{"formula": "Sr2TiBiS6", "sg": "R-3", "xc": "MACE-MPA-0 (machine-learned potential)", "c44 [GPa]": 7.57, "ν_VRH": 0.408, "longitudinal wave velocity of the polycrystalline aggregate [km/s]": 4.046, "aggregate shear-wave velocity V_S [km/s]": 1.596, "θ_D^el [K]": 184.4}
{"formula": "Ta2MnIn", "sg": "P4/mmm", "xc": "r2SCAN", "remark": "doubtful", "average band velocity magnitude at E_F [10⁵ m/s]": 3.724}
{"formula": "LaNi4Sb2", "sg": "R-3m", "xc": "MACE-MPA-0 (machine-learned potential)", "lowest optical phonon frequency at Γ (imaginary shown as negative) [cm⁻¹]": 55.91}
{"formula": "copper germanium telluride", "sg": "Cc", "xc": "r2SCAN", "unit cell dimension a [angstrom]": 7.312, "b [angstrom]": 12.69, "lattice parameter c [angstrom]": 7.349, "D_calc [g/cm^3]": 6.016, "mean nearest-neighbour distance [angstrom]": 2.563, "lattice angle β of the conventional cell [degrees]": 109.4, "measured": "Cu2GeTe3 (tetragonal): density 6.13 g/cm³ (X-ray density from measured cell)"}
{"formula": "C16H4F6As2S2", "sg": "P-1", "xc": "r2SCAN+D3(BJ)", "volume per atom [Å³/atom]": 13}
{"formula": "Ta3O8", "sg": "Pmma", "case": "-1.5% uniaxial strain along [010]", "xc": "r2SCAN", "longest O bond length in the first coordination shell [angstrom]": 2.124, "strain averaged over the two transverse directions [%]": 0.223}
{"formula": "VCr2CoRh4", "sg": "I4/mmm", "case": "pressure: 3 GPa", "xc": "PBEsol", "remark": "doubtful", "unit cell dimension a [angstrom]": 5.259, "lattice parameter c [angstrom]": 7.173, "D_calc [g/cm^3]": 10.47, "mean nearest-neighbour distance [angstrom]": 2.583, "shortest center-to-vertex distance in the Rh coordination polyhedron [angstrom]": 2.583, "longest Rh bond length in the first coordination shell [angstrom]": 2.630}
{"formula": "RhPd3", "sg": "Cmmm", "xc": "HSE06", "aggregate shear-wave velocity V_S [km/s]": 2.423, "θ_D^el [K]": 332.3}